Computed values

| Compound | System | Functional | Remark | Result |
|---|---|---|---|---|
| bare Cu(111) | reaction [C2H2N3]* + Ru(EtCp)2 → EtCp* + [C2H2N3]Ru(EtCp)* (Ru(EtCp)2 = bis(ethylcyclopentadienyl)ruthenium) at a full inhibitor layer of 1,2,4-triazole (bound by triazole → C2H2N3* + ½ H2; 5.4 per nm²), 1.48 nm² cell, gas at 10 Pa | transition-state theory on optB88-vdW//r2SCAN+rVV10 | not checked against measurements; from a constrained structure, not a true saddle; its electronic state is in doubt; with estimated vibrations | log10 of the rate constant of the reaction from the adsorbed state in s⁻¹ (250 °C) -24.6 |
| clean (100)-oriented TiN surface | reaction EtI → C2H4I* + H* (by C-H scission, with the H going to the surface's N; EtI = iodoethane), surface cell area 1.16 nm², p = 10 Pa | transition-state theory on optB88-vdW//r2SCAN+rVV10 | r2SCAN+rVV10 missed its lab check on sticking probabilities; a lower path may exist; with estimated vibrations | log10 of the rate constant of the reaction from the adsorbed state in s⁻¹ (250 °C) 2.1 |
| H/Ge(100)-(2×1) at one H per dimer atom | reaction Ge-H* + MoCl5 → Ge-Cl* + MoHCl4, surface cell area 1.28 nm², p = 10 Pa | transition-state theory on optB88-vdW//r2SCAN+rVV10 | r2SCAN+rVV10 missed its lab check on sticking probabilities; a lower path may exist; an electron probably moves on adsorption; with estimated vibrations | log10 of the rate constant of the reaction from the adsorbed state in s⁻¹ (250 °C) 5.9 |
| hydroxylated monoclinic HfO2(-111), with 2.3 terminal OH and 2.3 bridging OH per nm² | reaction HfCp(NMe2)3 → Hf(C5H5)(NMe2)2* + NMe2* (HfCp(NMe2)3 = (cyclopentadienyl)tris(dimethylamido)hafnium), 1.31 nm² cell, gas at 10 Pa | transition-state theory on ωB97M-V//r2SCAN+rVV10 | r2SCAN+rVV10 missed its lab check on sticking probabilities; with estimated vibrations | log10 of the rate constant of the reaction from the adsorbed state in s⁻¹ (250 °C) 8.5 |
| β-Si3N4(0001) with 6.0 OH and 6.0 NH per nm², carrying the product of Mo(cht)(CO)3 → Mo(cht)(CO)2* + CO | reaction Mo(cht)(CO)2* + H2 → Mo(cht)(CO)(H2)* + CO, surface cell area 1.50 nm², p = 10 Pa | transition-state theory on ωB97M-V//r2SCAN+rVV10 | not checked against measurements; a lower path may exist; the precursor's own reaction is doubtful; the slab has a lower form | log10 of the rate constant of the reaction from the adsorbed state in s⁻¹ (250 °C) -3.3 |
| Ru(0001) (clean surface) | reaction [C8H17S]* + HfCp(NMe2)3 → NMe2* + [C8H17S]Hf(C5H5)(NMe2)2 (HfCp(NMe2)3 = (cyclopentadienyl)tris(dimethylamido)hafnium) at a full inhibitor layer of 1-octanethiol (bound by OctSH → C8H17S* + ½ H2; 5.7 per nm²), less one molecule per cell,, surface cell area 1.57 nm², p = 10 Pa | transition-state theory on rev-vdW-DF2//r2SCAN+rVV10 | not checked against measurements; from a constrained structure, not a true saddle; the reference layer relaxed to a lower form; with estimated vibrations | log10 of the rate constant of the reaction from the adsorbed state in s⁻¹ (250 °C) -47.8 |
| Mo(110) (clean surface) | reaction MoO2Cl2 → MoO2Cl* + Cl* at a full inhibitor layer of octylphosphonic acid (bound by OctPO3H2 → PC8H18O3* + ½ H2; 5.9 per nm²), surface cell area 1.54 nm², p = 10 Pa | transition-state theory on rev-vdW-DF2//r2SCAN+rVV10 | not checked against measurements; from a constrained structure, not a true saddle; its electronic state is in doubt; the inhibitors move aside, over an unknown barrier; the top may be a constrained point on the way into the layer; with estimated vibrations | log10 of the rate constant of the reaction from the adsorbed state in s⁻¹ (400 °C) -39.5 |
| H/Si(100)-(2×1) at one H per dimer atom | reaction Si-H* + MoOCl4 → Si-(MoOCl4·H)*, surface cell area 1.18 nm², p = 10 Pa | transition-state theory on optB88-vdW//r2SCAN+rVV10 | r2SCAN+rVV10 missed its lab check on sticking probabilities; a higher saddle may lie on the way; an electron probably moves on adsorption; with estimated vibrations | log10 of the rate constant of the reaction from the adsorbed state in s⁻¹ (250 °C) 5.1 |